Calculated properties

r²SCAN shifted to the HSE06 gap gives CaAg5F8 (space group I-4) a calculated absorption onset energy minus bandgap of 0.09 eV, a direct-transition absorption onset at α = 10 × 10⁴ cm⁻¹ of 1.76 eV, an α_direct at λ = 589 nm of 22 per μm and a photovoltaic efficiency limit of a 0.5 μm film from direct optical transitions of 25.2 %.